DFT results

Calculations on KAsP2S6 (space group P2_1) with r2SCAN+rVV10 yield an average volume per atom of 24.3 Å³ per atom.